We ran r2SCAN on orthorhombic Ba$_4$InSbO$_8$ [Cmmm] and found that its atomic volume is 17 A^3/atom.
When rhombohedral ordered MgSe$_{0.5}$S$_{0.5}$ [R$\bar{3}$m] is calculated with r2SCAN+rVV10, the K$_0$ is 74 GPa.
We ran r2SCAN on the (112) surface of MoCoSi [Pnma] and found that its surface energy per unit area is 2.4 J m-2.
When rock-salt cadmium selenide is calculated with r2SCAN, the K$_0$ is 70 GPa. Experimentally, it has a bulk modulus of 74 GPa (6-coordinate, high-pressure phase).
When hexagonal HfCoSn [P$\bar{6}$2c] (spin-restricted) is calculated with r2SCAN, the formation energy is -0.4 eV/atom.
When the (012) surface of Ti3Ru [Immm] is calculated with r2SCAN, the electron work function is 3.6 eV.
When monoclinic Zr$_2$Cu$_7$ [C2/m] is calculated with r2SCAN, the calculated VBM–CBM gap is 0.0 eV.
When orthorhombic perovskite scandium aluminate is calculated with HSE06's gap, shifted by Allen-Heine-Cardona theory (r2SCAN) and a learned potential's expansion (of a structure that only it relaxed), the band gap at 300 K using r2SCAN phonons is 5.81 eV.